DFT results

cubic Mn3Se4 (manganese selenide) [Fd-3m] by HSE06 (remark: not the ground state) -> formation energy per atom -0.8 eV per atom
hexagonal CaPt3CuB (calcium platinum copper boride) [P6/mmm] by r2SCAN -> formation energy per atom -0.7 eV per atom